Simulation summary

| Crystal | Symmetry | Case | Theory | d(Si–C) of the most stretched bond at shear strain γ = 17.5% [Å] | d(Si–C) of the most stretched bond at shear strain γ = 21% [Å] | d(Si–C) of the most stretched bond at shear strain γ = 24.5% [Å] | d(Si–C) of the most stretched bond at shear strain γ = 28% [Å] | d(Si–C) of the most stretched bond at shear strain γ = 31.5% [Å] | d(Si–C) of the most stretched bond at shear strain γ = 35% [Å] |
|---|---|---|---|---|---|---|---|---|---|
| SiC | No. 216 | under (111)[1-10] shear, all other stress components relaxed | DFT-r2SCAN | 1.912 | 1.923 | 1.935 | 1.950 | 1.965 | 1.983 |